DFT results

At the SevenNet-l3i5 (machine-learned potential) level, tetragonal K₂WBr₂Cl₄ (I4/mmm) (remark: doubtful: the cell and its end members may not have kept one structure) shows a mixing enthalpy with respect to Fm3̄m K₂WCl₆ and Fm3̄m K₂WBr₆ of 6.743 meV per atom.